DFT results

hexagonal ZrTi$_{3}$ (space group P6$_{3}$/mmc, no. 194) | PBEsol | volume 18 Å³ per atom
triclinic Mg$_{8}$Hg$_{3}$RhS$_{12}$ (space group P1, no. 1), (001) surface plane, another cut | r2SCAN | surface energy 0.6 J/m²